| Formula | Symmetry | Case | Functional | QTAIM atomic charge of Sr in the ground state [e] | Defect-induced change in the Bader charge on strontium [e] |
|---|---|---|---|---|---|
| tetragonal SrTiO3 | I4/mcm | La on Sr's site next to a vacancy of Ti, charge -3, atom: Sr with 12 O at 2.52 to 3.05 Å, 3.2 Å from the defect | DFT-r2SCAN | 1.62 | -0.01 |